Ba2SrZn2 (space group P-3m1, trigonal) / AM05 / N(E) within ~0.2 eV of E_F 1.175 states/eV per atom
nickel monoaluminide (space group P3m1, trigonal) / PBEsol / N(E) within ~0.2 eV of E_F 0.584 states/eV per atom / directionally averaged bare plasma frequency 4.122 eV / intraband plasma frequency ω_p (E ∥ ab) 4.133 eV / c-axis Drude plasma frequency 4.100 eV / direction-averaged resistivity scaling figure of merit (ρ_0λ) 12.48 10⁻¹⁶ Ω m² / basal-plane ρλ 11.42 10⁻¹⁶ Ω m²